Calculated properties

tetragonal Mo1 O12 W3 (P4/mmm) (+2.4% biaxial strain parallel to (110)) was studied in r2SCAN meta-GGA, where its strain component in the direction normal to (110) equals -1.834 %.